Computed values

Calculations on a (01-15) slab of cadmium aluminum oxide (CdAlO2) (space group R-3m) with r2SCAN+U yield a work function of 4.30 eV. With r2SCAN meta-GGA, we obtain for a (010) slab of rubidium yttrium germanide (RbY4Ge5) (space group Cmcm) a work function of 1.84 eV. With r2SCAN+rVV10, we obtain for a (10-12) slab of tungsten nitride (W5N6) (space group P63/mcm) a work function of 4.08 eV. With r2SCAN meta-GGA, we obtain for the (0001) surface of LiMgHf2HgB7 (space group P-3m1) a work function of 3.98 eV. Calculations on a (001) slab of barium yttrium tin selenide (BaYSn2Se) (space group P4/nmm) with r2SCAN+rVV10 yield a work function of 1.95 eV. With r2SCAN meta-GGA, we obtain for a (10-14) slab of zirconium indium carbide (Zr2InC) (space group R-3m) a work function of 3.74 eV. With r2SCAN+rVV10, we obtain for the (11-22) surface of Sc3Zr2Bi3 (space group P63/mcm) a work function of 3.58 eV. Calculations on a (211) slab of Li-Sc-Ag compound LiScAg2 (space group Fm-3m) with r2SCAN meta-GGA yield a work function of 3.32 eV. Calculations on the (100) surface of TaFeSn (space group F-43m) with r2SCAN meta-GGA yield a work function of 3.56 eV. Calculations on the (001) surface of NaMo2O5 (space group P-1) with r2SCAN meta-GGA yield a work function of 3.13 eV. With r2SCAN meta-GGA, we obtain for the (0001) surface of HfTiCu (space group P63/mmc) a work function of 3.78 eV. With r2SCAN meta-GGA, we obtain for a (210) slab of hafnium zirconium silicide (Hf2ZrSi2) (space group P4/mbm) a work function of 3.88 eV. Calculations on a (10-10) slab of D019 InNi3 (nonmagnetic calculation) with r2SCAN+rVV10 yield a work function of 4.56 eV. Calculations on the (110) surface of Nb3Al2C (space group P4132) with r2SCAN meta-GGA yield a work function of 4.06 eV. With r2SCAN meta-GGA, we obtain for the (10-10) surface of LiLaNi (space group P-62m) (no spin) a work function of 2.55 eV. With DFT (PBEsol), we obtain for a (100) slab of lithium zirconium niobium nitride (LiZrNbN3) (space group Cmcm) a work function of 3.19 eV. With r2SCAN+rVV10, we obtain for the (-111) surface of CaYSi2Te6 (space group P-1) a work function of 5.57 eV. With DFT (PBEsol), we obtain for a (11-21) slab of Ca-Rh-Ga compound CaRh3Ga2 (space group P6/mmm) a work function of 4.36 eV. Calculations on a (10-10) slab of titanium oxide (Ti3O) (space group P6/mmm) with r2SCAN meta-GGA yield a work function of 4.06 eV. Calculations on a (111) slab of platinum silicide (Pt4Si) (space group Cmmm) with DFT-LDA yield a work function of 5.47 eV. Calculations on a (120) slab of Ta-Co compound TaCo5 (space group Pmmn) with r2SCAN meta-GGA yield a work function of 4.63 eV. With r2SCAN meta-GGA, we obtain for a (113) slab of molybdenum platinum silicide (MoPt5Si) (space group P4/mmm) a work function of 5.20 eV. With r2SCAN meta-GGA, we obtain for the (310) surface of Zr3Si2 (space group P4/mbm) a work function of 3.78 eV. With r2SCAN meta-GGA, we obtain for the (01-12) surface of Ni4Ga2Ge5 (space group R-3m) (no spin) a work function of 4.65 eV. With r2SCAN meta-GGA, we obtain for a (112) slab of Ta-Ir-Pd compound Ta2Ir5Pd (space group P4/mmm) a work function of 5.28 eV. With vdW-DF-cx, we obtain for a (01-15) slab of As3Se2 (space group R-3m) a work function of 4.89 eV. With r2SCAN meta-GGA, we obtain for a (121) slab of terbium ruthenium phosphide (TbRu2P) (space group Pnma) a work function of 3.89 eV. Calculations on a (100) slab of pyrite-type RhTe2 with r2SCAN+rVV10 yield a work function of 4.62 eV. Experiment gives NiSi2 (Fm-3m) a work function of 5.03 eV. With DFT (PBEsol), we obtain for a (331) slab of CaF2-type NiSi2 (nonmagnetic calculation) a work function of 4.76 eV. Calculations on a (0001) slab of N8O2Ti9 (space group R-3m) with r2SCAN meta-GGA yield a work function of 5.52 eV. Calculations on a (310) slab of Y-Co-Al compound Y2Co3Al9 (space group Cmcm) (nonmagnetic calculation) with r2SCAN meta-GGA yield a work function of 3.43 eV. Calculations on a (110) slab of copper phosphide (Cu2P) (space group Fm-3m) with r2SCAN meta-GGA yield a work function of 4.66 eV.